DFT results

Q: What does r²SCAN give for dissolved Ca in NbN (P-6m2) (rich limits set by the pure elements or spontaneous vacancies, ignoring other compounds) (remark: this method missed its lab check; a structure wasn't relaxed in its final electronic state; this route is in doubt)?
A: The Nb-rich equilibrium activation enthalpy of diffusion via V_Nb, with its most stable site as the zero of energy is 6.04 eV and the N-rich equilibrium activation enthalpy of diffusion via V_Nb, with its most stable site as the zero of energy is 3.38 eV.